* HfTaCo2 (space group Cmcm, no. 63): DFT (r2SCAN) magnetisation 0.56 T, spin polarisation at Fermi level 72 %
* K2Y2SnS6 (space group C2/m, no. 12): r²SCAN with spin–orbit coupling valence spin splitting 0.00 meV, valence spin splitting coefficient α 0.00 eV Å, conduction spin splitting 0.00 meV, conduction spin splitting coefficient α 0.00 eV Å